With ωB97M-V/SMD//B3LYP-D4, we obtain for the second transition state in the aqueous cleavage of the Ga-O bond of Ga(OH)2(H2O)-OSn(OH)3 (a cluster model of an oxide of In, Ga, Zn or Sn, such as IGZO or ITO) by HF2⁻ (3 further explicit waters, etchant at 1 mol/L, a path on which the metal first binds the new group; at this point: Ga-F forms and H transfer) a Wiberg bond order between the central Ga and the leaving O of 0.51, an IAO partial charge of the central Ga of 1.37 e, an IAO atomic charge on the departing O atom of -0.85 e and a forming-bond Ga–F Wiberg index of 0.10.